Compound  Space group  Case  Functional  Remark  Formation energy [eV]
SnBiSbTe4  -  neutral Sn-on-Sb antisite in a sheet, 28-atom cell, from the pure elements  BLYP  doubtful: it includes the strain energy of another functional's geometry  0.05
Zr₄GaSb  No. 124  neutral H interstitial, 24-atom supercell, referenced to the pure elements  GGA-PBEsol  -  -0.86
HfIr₂In  No. 139  neutral In-on-Hf antisite, 32-atom supercell, referenced to the pure elements  GGA-PBEsol  -  2.39
Pd₈Si₂P  No. 2  neutral vacancy on the Si sublattice, 33-atom supercell, referenced to the pure elements  r2SCAN+SOC  doubtful: it includes the strain energy of another functional's geometry  2.68
W₃VS₅Se₃  No. 6  neutral W-on-Se antisite (site 3 of 3), 24-atom supercell, referenced to the pure elements  rev-vdW-DF2  doubtful: it includes the strain energy of another functional's geometry  4.13
Ga₅As₃Te₃  No. 25  neutral vacancy on the Ga sublattice (next to 3 As and 1 Te), 66-atom supercell, referenced to the pure elements  PET-MAD-S 1.6 (machine-learned potential)  -  2.61
MgZn₂O₃  No. 38  neutral vacancy on the Mg sublattice (site 2 of 2), 24-atom supercell, referenced to the pure elements  MS-PBEl  doubtful: it includes the strain energy of another functional's geometry  7.42
Ga₄PAs₃  No. 8  neutral As-on-P antisite (site 1 of 2), 32-atom supercell, referenced to the pure elements  PET-OMat-S (machine-learned potential)  -  0.15
Y₃Pt₄Ge₄  No. 12  neutral native Y interstitial, 33-atom supercell, referenced to the pure elements  r2SCAN+D3(BJ)-ATM  doubtful: it includes the strain energy of another functional's geometry  2.04
CaPt₃PdB  No. 191  neutral vacancy on the B sublattice, 36-atom supercell, referenced to the pure elements  GGA-PBEsol  -  1.18
PbSnTe₂  No. 160  neutral Sn-on-Pb antisite, 28-atom supercell, referenced to the pure elements  GGA-PBEsol  -  0.22
MgCd₂Zn₃Se₆  No. 156  neutral vacancy on the Cd sublattice (site 2 of 2), 36-atom supercell, referenced to the pure elements  r²SCAN  -  3.55
Pb₂CdS₃  No. 164  neutral Cd-on-Pb antisite, 24-atom supercell, referenced to the pure elements  SCAN  doubtful: it includes the strain energy of another functional's geometry  0.10
Mg₂SeTe  No. 160  neutral vacancy on the Se sublattice, 52-atom supercell, referenced to the pure elements  WC  doubtful: it includes the strain energy of another functional's geometry  4.09
Ni₃Cu₃Al₂  No. 160  neutral vacancy on the Al sublattice (8-fold site), 32-atom supercell, referenced to the pure elements  MS-PBEl  doubtful: it includes the strain energy of another functional's geometry  2.49
La₂Rh₃Al  No. 166  neutral La-on-Al antisite, 24-atom supercell, referenced to the pure elements  PET-OMAD-S (machine-learned potential)  -  1.75
Sr₂PtH₄  No. 139  neutral vacancy on the H sublattice (1-fold site), 35-atom supercell, referenced to the pure elements  r2SCAN+rVV10  -  1.69
UNi₄Al  No. 216  neutral Ni-on-Al antisite, 24-atom supercell, referenced to the pure elements  GGA-PBEsol  -  0.07
K₂Li₂SeTe  No. 99  neutral vacancy on the Se sublattice, 48-atom supercell, referenced to the pure elements  PET-OMat-S+D3(BJ) (machine-learned potential)  -  4.54
IrRhCuSi  No. 216  neutral vacancy on the Ir sublattice, 32-atom supercell, referenced to the pure elements  r²SCAN  -  1.00
TaWS₂Se₂  No. 156  neutral S-on-Se antisite (next to 3 W), 24-atom supercell, referenced to the pure elements  r2SCAN+rVV10  doubtful: it includes the strain energy of another functional's geometry  -0.49
In2Al2NP3  P3m1  neutral N-on-P antisite (next to 4 Al), 32-atom cell, from the pure elements  GGA-PBEsol  -  -0.04
Mg₆VFeO₈  No. 123  neutral vanadium-on-Mg antisite (site 3 of 3), 32-atom supercell, referenced to the pure elements  r²SCAN  doubtful: the cells may differ in a second way, such as a distortion that only some of them made, so their differences needn't come from the stated change  1.59
Cs₂NiP₂S₆  No. 14  neutral P-on-Ni antisite, 44-atom supercell, referenced to the pure elements  GGA-PBEsol  -  1.02
Si₅GeSn₄  No. 44  neutral Sn-on-Si antisite (site 5 of 5), 30-atom supercell, referenced to the pure elements  HSE06  doubtful: it includes the strain energy of another functional's geometry  -0.05
MgCd₃SeTe₃  No. 156  neutral vacancy on the Cd sublattice (next to 1 Se and 3 Te), 32-atom supercell, referenced to the pure elements  r²SCAN  doubtful  3.03
Sc₃Cu₄Sn₂  No. 157  neutral vacancy on the Sc sublattice, 27-atom supercell, referenced to the pure elements  OFR2  doubtful: it includes the strain energy of another functional's geometry  2.52
Zr3Cr2N5  C2/m  neutral Cr vacancy, 30-atom cell, from the pure elements  r2SCAN+rVV10  -  0.36
Hf₂TiNi₄Ge₄  No. 71  neutral Ni-on-Ge antisite (9-fold site), 33-atom supercell, referenced to the pure elements  optB88-vdW  doubtful: it includes the strain energy of another functional's geometry  1.37
Mg₂Hg₂ZnS₅  No. 8  neutral Hg-on-S antisite (next to 1 Hg and 3 Mg), 30-atom supercell, referenced to the pure elements  GGA-PBEsol  doubtful: two programs disagree under PBEsol  3.49
Pt₂AuCu₉  No. 123  neutral vacancy on the Pt sublattice, 48-atom supercell, referenced to the pure elements  r2SCAN+SOC  doubtful: it includes the strain energy of another functional's geometry  2.06
Ca₂AgCu₄As₃  No. 115  neutral Cu-on-As antisite (4-fold site), 30-atom supercell, referenced to the pure elements  r²SCAN  -  1.37